Computed values

compound	symmetry	system	theory	remark	substitution energy E_sub [eV]
ZrMoS4	P-6m2	Cl_{S} defect (next to 3 Zr), -1.6% biaxial strain in the (0001) plane, 1/16 doping	LDA	doubtful: it includes the strain energy of another functional's geometry	-1.08
Zn3Al2S6	R3	As_{S} defect (site 3 of 4), 1 out of 18	r2SCAN	-	2.51
cubic argentous oxide	Pn-3m	N_{O} defect, 1 out of 8	PBE+D3	doubtful: it includes the strain energy of another functional's geometry	2.70
half-Heusler TiPtGe	F-43m	Ni_{Pt} defect, 1 out of 8	PBEsol	doubtful: it includes the strain energy of another functional's geometry	0.68
Ta2Nb2C3	R3m	Ta-site vanadium (3-fold site), 1 out of 8	PBEsol	-	0.37
ordered In0.5Ga0.5Sb	Cm	Al_{Ga} defect (6-fold site), 1 out of 8	r2SCAN+rVV10	doubtful: it includes the strain energy of another functional's geometry	0.07
Y4As2S3	P-6m2	Cd_{Y} defect (6-fold site), 1 out of 12	r2SCAN	-	4.71
Th2Ga	I4/mcm	Si_{Ga} defect, 1 out of 8	r2SCAN	-	-0.37
Sc2Ge2Te5	P-3m1	Sb_{Te} defect (next to 6 Ge), 1 out of 20	rev-vdW-DF2	doubtful	0.63
zinc blende gallium(III) nitride	-	Se_{N} defect, 1 out of 16	r2SCAN+D3(BJ)	doubtful: it includes the strain energy of another functional's geometry	3.08
Ga4AlP2As3	Cm	Se_{As} defect (site 2 of 3), 1 out of 9	AM05	doubtful: it includes the strain energy of another functional's geometry	0.44
Pt2Pd2GeSi	Cm	Zn_{Si} defect (next to 4 Pd and 4 Pt), 1 out of 6	MACE-MPA-0 (machine-learned potential)	doubtful	0.92
LaAgAl3	I4mm	Sn substituting for Al (5-fold site), 1 in 27	MACE-MPA-0 (machine-learned potential)	-	0.00
Na2LiSbO4	P-6m2	Zn substituting for Li, under -1% of biaxial strain in the (0001) plane (on the ordered crystal's own axes), 1 in 4	PET-OMAD-S (machine-learned potential)	-	-0.61
TiNbC2	R-3m	W_{Ti} defect, 1 out of 7	PET-OMat-S (machine-learned potential)	-	1.85
Hf5C3N2	C2/m	S substituting for C (site 1 of 2), 1 in 9	r2SCAN	-	0.12